Simulation summary

With LAK on r2SCAN geometries, we obtain for an O atom (bonded to 4 Ga; 2.93 Å from the defect) at an O vacancy holding two H (charge +2; as one H on metal and a hydroxyl; the missing O was bonded to 3 Ga; nearest metals Ga at 1.9 Å, Ga at 2.0 Å, Ga at 2.1 Å, Zn at 3.0 Å and Ga at 3.1 Å) in amorphous Ga-Zn oxide (Ga:Zn = 5:1) (remark: such values missed their lab check; a learned potential made the glass) a quadrupole coupling C_Q of ¹⁷O of 2.99 MHz.